IrSn₃Ge (iridium tin germanide) (space group #12)
functional: r²SCAN
interband ε2 (0.5 eV): 54
interband ε2 (0.75 eV): 40
interband ε2 (1 eV): 32
interband ε2 (1.25 eV): 34
interband ε2 (1.5 eV): 35
interband ε2 (2 eV): 34

La3Mg7Ag4 (space group C2/m)
functional: r²SCAN
shear modulus: 13.7 GPa
Young's modulus: 37.7 GPa
Poisson ratio: 0.37
density: 4.95 g/cm³
hydrostatic bulk modulus: 48.5 GPa
universal anisotropy index: 1.4

K₂GeTe₃O₁₂ (space group #166)
functional: r²SCAN
mean Bader basin volume (K): 21.9 Å³
mean Bader basin volume (Ge): 5.9 Å³
mean Bader basin volume (Te): 8.4 Å³
mean Bader basin volume (O): 14.4 Å³

Sc₄InSiC₂ (space group #187)
functional: r²SCAN
shear modulus: 65.3 GPa
Young's modulus: 160 GPa
Poisson ratio: 0.23
density: 4.12 g/cm³
hydrostatic bulk modulus: 98.7 GPa
universal anisotropy index: 0.19

Ca₅PtAg₄ intermetallic (space group #123)
functional: r²SCAN
colour CIELAB (L*): 86
colour CIELAB (a*): -2
colour CIELAB (b*): 13
colour CIELAB (C*): 13

Sr₂NiN₂ (strontium nickel nitride) (space group #139)
functional: r²SCAN
shear modulus: 40.7 GPa
Young's modulus: 104 GPa
Poisson ratio: 0.28
density: 4.79 g/cm³
hydrostatic bulk modulus: 76.5 GPa
universal anisotropy index: 0.64

MAX-phase Ti₂GaN
functional: r²SCAN
quadrupole coupling size (Ga): 60.6 MHz
highest NQR line (Ga): 30.3 MHz
field gradient Vzz (N): 0.16 ×10²¹ V/m²
field gradient's asymmetry (N): 0.00
quadrupole coupling size (N): 0.081 MHz
highest NQR line (N): 0.061 MHz

TiSnO3 (space group I4/m), 119Sn Mössbauer spectrum
functional: r2SCAN+rVV10
isomer shift against CaSnO3 or SnO2 (Sn): 3.34 mm/s
quadrupole splitting (Sn): 2.14 mm/s
field gradient Vzz (Sn): -25.3 ×10²¹ V/m²
field gradient's asymmetry (Sn): 0.33

C4H11N2O6P (space group P21)
functional: r2SCAN+rVV10
electron density of states mass: 5.1 m_e
effective density of conduction states at 300 K: 2.9e+20 per cm³
distance to the next conduction band: 0.07 eV
hole mass: 7.9 m_e
hole density of states mass: 5.3 m_e
effective density of valence states at 300 K: 3e+20 per cm³

ordered BaZnGe₀.₅Si₀.₅ (space group #187)
functional: r²SCAN
absorption of a small sphere in water (400 to 700 nm): 14 μm²/μm³
absorption of a small sphere in water (700 to 1350 nm): 4.3 μm²/μm³

PbCuAsO₄ (space group #2)
functional: HSE
calculated band gap: 3.3 eV

TaPtGa intermetallic (space group #216)
functional: r²SCAN
energy above hull: 0.0 meV/atom
cohesive energy: 6.18 eV/atom
density: 13.58 g/cm³
formation energy with spin-orbit coupling: -0.705 eV/atom